First-principles data

Mo3Nb4W2 (space group #164), Zr_Nb defect (14-fold site), sublattice concentration 1/16 | r2SCAN+D3(BJ)-ATM | ΔE_sub 0.5 eV
LaBiTe (space group Pnma), (100) surface, 16.0 Å film | MS1 (remark: doubtful: it includes the strain energy of another functional's geometry) | E_surf 0.9 J/m²
Rh3RuZr4 (space group #38) | hybrid DFT (HSE06) | average volume per atom 18 Å3/atom
AlIrNiY2(1 0 0) (space group #44), film 6.2 angstroms in thickness | DFT (r2SCAN) | density of electronic states g(E) within roughly 0.2 eV on either side of the Fermi level 0.627 states/eV per atom
AsBa2BiHg (space group #36) | SevenNet-l3i5+D3(BJ) (machine-learned potential) | softest optical mode frequency at q = 0 (negative if unstable) 18.05 cm⁻¹
Al2Np (space group #227), Zr_Np defect, sublattice concentration 1/8 | MACE-MPA-0 (machine-learned potential) | ΔE_sub -0.9 eV
VFeCo4B8 (space group C2/m) | r2SCAN+rVV10 | density of electronic states g(E) within roughly 0.4 eV on either side of the Fermi level 0.346 states/eV per atom | spin polarisation of the electronic states near the Fermi level 6.91 % | max. atomic spin moment m_s 2.380 μB
PtSSe (space group #8), sheet, layer count 1 | rev-vdW-DF2 (remark: doubtful) | electron affinity (EA) 5.0 eV